Task: estimate the DFT-r2SCAN result for Ag2Cr2RhS6 (C2/m).
Answer: field gradient Vzz (Ag) -20.8 ×10²¹ V/m², field gradient's asymmetry (Ag) 0.01, field gradient Vzz (Cr) -1.78 ×10²¹ V/m², field gradient's asymmetry (Cr) 0.66, quadrupole coupling size (Cr) 6.44 MHz and highest NQR line (Cr) 3.45 MHz

Task: estimate the DFT-r2SCAN result for Sr3InAlO6 (R-3c).
Answer: electron density of states mass 0.41 m_e, effective density of conduction states at 300 K 6.6e+18 per cm³, distance to the next conduction band 1.48 eV, hole mass 5.0 m_e, hole density of states mass 15 m_e and effective density of valence states at 300 K 1.4e+21 per cm³

Task: estimate the r²SCAN+U result for K2TlNpCl6 (P21/c).
Answer: energy above hull 37 meV/atom and density 3.70 g/cm³

Task: estimate the r²SCAN+U result for CsNpF4 (Pnma).
Answer: mean Bader charge (Cs) 0.91 e, mean Bader charge (Np) 2.37 e and mean Bader charge (F) -0.82 e

Q: What does r²SCAN+rVV10 give for Tl3Nd2DySe6 (C2/m)?
A: The volume is 29.7 Å³ per atom.

Q: What does DFT-r2SCAN give for Ru2TaGe (I4/mmm)?
A: The resistivity times mean free path along worst axis is 39.8 ×10⁻¹⁶ Ω m² and the spin polarisation of current is 63 %.

Task: estimate the r²SCAN+rVV10 result for Pa2O2Cl5 (Cmmm).
Answer: energy above hull 17 meV/atom, cohesive energy 5.66 eV/atom, density 4.56 g/cm³ and formation energy with spin-orbit coupling -2.787 eV/atom

Task: estimate the DFT-r2SCAN result for Ni2BiTe (P-6m2).
Answer: electrons per atom (filled shells, Ni 3d) 9.0, band centre from the Fermi level (filled shells, Ni 3d) -1.82 eV, electrons per atom (filled shells, Bi 6s) 1.9, band centre from the Fermi level (filled shells, Bi 6s) -11.31 eV, electrons per atom (filled shells, Bi 6p) 3.3 and band centre from the Fermi level (filled shells, Bi 6p) -3.73 eV

Task: estimate the DFT-r2SCAN result for YFe4Al (F-43m).
Answer: theoretical band gap 0.00 eV

Q: What does DFT-r2SCAN give for Ag8Al3 (C2/m)?
A: The formation energy is -0.03 eV per atom.

Task: estimate the r²SCAN shifted to the HSE06 gap result for Na3PaTi2S6 (C2/m).
Answer: theoretical onset above band gap 0.06 eV, onset of direct absorption at 10 per μm 1.40 eV, direct absorption at 589 nm 36 per μm and efficiency of an ideal solar cell 0.5 μm thick by direct absorption 31.2 %

Task: estimate the DFT-r2SCAN result for Mg2Ni3Zn (R-3m).
Answer: wavelength (dip in reflectance) 390 nm and reflectance (dip in reflectance) 42 %

Q: What does DFT-r2SCAN give for TaCoRhPd (Pmmm)?
A: The electrons per atom (filled shells, Ta 5d) is 3.8, the band centre from the Fermi level (filled shells, Ta 5d) is -3.46 eV, the electrons per atom (filled shells, Co 3d) is 7.8, the band centre from the Fermi level (filled shells, Co 3d) is -2.17 eV, the electrons per atom (filled shells, Rh 4d) is 8.3 and the band centre from the Fermi level (filled shells, Rh 4d) is -3.27 eV.

Task: estimate the r²SCAN+U result for YMn7O12 (Im-3).
Answer: colour CIELAB (L*) 37, colour CIELAB (a*) -8, colour CIELAB (b*) -9 and colour CIELAB (C*) 12

Q: What does DFT-r2SCAN give for Ba3Zn10In (Immm)?
A: The volume is 22.4 Å³ per atom.

Q: What does r²SCAN+rVV10 give for Rb4UNp3S8 (R-3m)?
A: The electrons per atom (filled shells, Rb 4p) is 6.0, the band centre from the Fermi level (filled shells, Rb 4p) is -12.54 eV, the electrons per atom (filled shells, U 6d) is 2.0, the electrons per atom (filled shells, U 5f) is 3.1, the band centre from the Fermi level (filled shells, U 5f) is -0.51 eV and the electrons per atom (filled shells, Np 6d) is 1.9.

Task: estimate the r²SCAN+U result for Pb2InNpBr8 (P2/m).
Answer: energy above hull 46 meV/atom and density 5.10 g/cm³

Q: What does DFT-r2SCAN give for La2Pd2Zn15 (R-3m)?
A: The reflectance (450 nm) is 60 %, the reflectance (550 nm) is 65 %, the reflectance (633 nm) is 64 % and the reflectance (650 nm) is 64 %.

Q: What does DFT-r2SCAN give for UCo3B2 (P6/mmm)?
A: The colour CIELAB (L*) is 80, the colour CIELAB (a*) is 1, the colour CIELAB (b*) is 0.00 and the colour CIELAB (C*) is 1.

Q: What does DFT-r2SCAN give for ScHfIrAu (P4mm)?
A: The mean Bader basin volume (Sc) is 10.5 Å³, the mean Bader basin volume (Hf) is 13.0 Å³, the mean Bader basin volume (Ir) is 24.5 Å³ and the mean Bader basin volume (Au) is 24.9 Å³.

Task: estimate the DFT-r2SCAN result for V4Ni2P3 (Amm2).
Answer: plasma frequency 1.29 eV, rms Fermi velocity 1.38 ×10⁵ m/s, resistivity times mean free path 44.6 ×10⁻¹⁶ Ω m², lowest plasma frequency 1.10 eV, highest plasma frequency 1.44 eV and resistivity times mean free path along best axis 35.7 ×10⁻¹⁶ Ω m²

Task: estimate the DFT-r2SCAN result for Ta2Nb2Mn (I4/mmm).
Answer: permittivity at 633 nm (ε1) -3.1 and permittivity at 633 nm (ε2) 29

Q: What does r²SCAN+rVV10 shifted to the HSE06 gap give for Ta(NH3)3F5 (P21/c)?
A: The onset of direct absorption at 1 per μm is 6.80 eV, the theoretical onset above band gap is 0.07 eV, the onset of direct absorption at 10 per μm is 8.32 eV, the direct absorption at 589 nm is 0.00 per μm and the efficiency of an ideal solar cell 0.5 μm thick by direct absorption is 0.0 %.

Q: What does DFT-r2SCAN give for Ca2Ni4GeSb3 (P-4m2)?
A: The interband ε2 (0.5 eV) is 59, the interband ε2 (0.75 eV) is 29, the interband ε2 (1 eV) is 28, the interband ε2 (1.25 eV) is 18, the interband ε2 (1.5 eV) is 13 and the interband ε2 (2 eV) is 9.0.